| crystal | symmetry | method | remark | energy relative to the composition-weighted average of In<sub>3</sub>GaN<sub>4</sub> and In<sub>3</sub>GaSb<sub>4</sub> in their Pm forms [meV/atom] |
|---|---|---|---|---|
| In<sub>3</sub>GaSbN<sub>3</sub> | Pm | DFT (PBEsol) | doubtful: the cell and its end members may not have kept one structure | 178.5 |